Simulation summary

* Mg2CuPt3Zn6 [Imm2, orthorhombic]: r2SCAN average distance from Cu to its 6 nearest neighbors 2.615 angstrom